Calculated properties

Task: estimate the a collision-limit estimate on r²SCAN-D4//PBE0-D3(BJ) with Lindemann falloff result for the gas-phase reaction MoOI4 → MoOI3 + I (remark: not checked against measurements).
Answer: log10 of an upper bound on the rate constant in s⁻¹ (300 °C, in 100 Pa of N2) 4.9

Task: estimate the DD-RSH-CAM result for interstitial C (C(i)) in gamma-indium monoselenide (remark: a further charge may be stable; a lower state may be missing; a charge may not be stable; this method missed its lab check).
Answer: highest stable charge 1 e and lowest stable charge 0.00 e

Task: estimate the DFT (r2SCAN) result for a-InGaZnO (In:Ga:Zn = 5:1:3) with one O atom replaced by N (at an O site originally bonded to In at 2.07 Å, Zn at 2.15 Å, In at 2.23 Å, In at 2.34 Å, Fermi level at the conduction band minimum, against ½N2 and ½O2) (remark: a learned potential made the glass; not checked against measurements, and a related check on crystals missed; one site in one model; may include the glass's own relaxation).
Answer: formation energy (charge -1) 4.52 eV

Q: What does r²SCAN+rVV10//rev-vdW-DF2 give for Ir(cod) adsorbed on Ir(111) (cod: 1,5-cyclooctadiene) (remark: the same calculation in rev-vdW-DF2 missed its lab check)?
A: The formation energy (against Ir(s), CH4(g) and H2(g)) is 7.26 eV.

Task: estimate the ωB97M-V//ωB97X-D3(BJ) result for the gas-phase dissociative electron attachment e⁻ + GaCl2(dmae) → GaCl(dmae) + Cl⁻ (dmae: 2-dimethylaminoethoxo) (remark: not checked against measurements).
Answer: thermochemical threshold energy at 0 K 0.98 eV

Task: estimate the DFT (r2SCAN) result for cubic Cu (copper) in Fm-3m (one-dimensional strain normal to (110), laterally clamped) (remark: past the first instability in r2SCAN).
Answer: stiffness of the softest long-wavelength acoustic wave (at 15% tensile strain) -2.7 GPa, stiffness of the softest long-wavelength acoustic wave (at 18% tensile strain) -5.3 GPa and stiffness of the softest long-wavelength acoustic wave (at 27% tensile strain) -6.8 GPa

Task: estimate the DFT (r2SCAN) result for an O atom (bonded to 1 In and 2 Zn; to 1 In and 3 Zn without the defect; 1.68 Å from the defect) at an O vacancy holding two H (charge +2; as one H on metal and a hydroxyl; the missing O was bonded to 3 In; nearest metals In at 1.8 Å, In at 2.5 Å, In at 2.7 Å, Zn at 3.3 Å and In at 3.5 Å) in amorphous In-Ga-Zn-O (In:Ga:Zn = 3:1:1) (remark: not checked against measurements; a learned potential made the glass; without the cell's charged background, about 0.2 eV higher per unit of positive charge; with the core hole its sign may differ).
Answer: initial-state O 1s binding-energy shift (relative to its element's mean in the defect-free film) -0.13 eV and initial-state O 1s binding-energy shift (relative to the same atom without the defect) -0.07 eV

Task: estimate the ωB97M-V//ωB97X-D3(BJ) result for the gas-phase ion-pair formation e⁻ + IrCp(C2Me2)(CO) → IrCp(CO)⁻ + MeC≡CMe⁺ + e⁻ (C2Me2: 2-butyne) (remark: not checked against measurements).
Answer: thermochemical threshold energy at 0 K 10.16 eV

Task: estimate the r²SCAN+rVV10 result for the etch step (*N)3Si(NH2) + HF(g) + H2O(g) → (*N)2SiF(NH2) + *NH + H2O(g) (HF breaking the Si-N back bond, with H2O as the proton's relay) on amorphous Si3N4 with 4.3 NH2 and 4.3 NH per nm² (at the Si that starts bonded to N at 1.73, N at 1.73, N at 1.79 and N at 1.79 Å, whose 1.79 Å bond breaks, 1.16 nm² cell) (remark: this method missed its lab check on barriers; a higher saddle may lie on the way; a lower path may exist; its edge-sharing tetrahedra may be unusually reactive; one patch of a glass that a learned potential made; one site of one small amorphous model; the surface is metastable, as it has a lower form).
Answer: activation barrier (from the adsorbed state) 1.20 eV, transition-state energy (relative to the separated reactants) -0.54 eV and reverse barrier (from the adsorbed products) 0.66 eV

Task: estimate the PBE0-D3(BJ)//ωB97X-D3(BJ) result for the gas-phase dissociative ionization e⁻ + ZnEt(NMe2) → Zn(NMe2)⁺ + C2H5 + 2 e⁻ (remark: not checked against measurements).
Answer: thermochemical threshold energy at 0 K 9.99 eV

Task: estimate the ωB97M-V//PBE0-D3(BJ) in PySCF result for the gas-phase reaction NbF5(NHMe2) → NbF5 + HNMe2 (remark: not checked against measurements).
Answer: bond dissociation enthalpy at 298 K 135.1 kJ/mol

Task: estimate the rev-vdW-DF2 result for the N in-diffusion saddle point for the Al termination of RuAl(100) (most weakly bound N adatom at a coverage of 5.6 atoms/nm² (4 per cell), the rest remaining adsorbed, between its most stable surface site and its most stable subsurface site within 2.15 Å of the surface) (remark: the saddle leads to a state with another adatom moved).
Answer: distance from N to the nearest Al 1.84 Å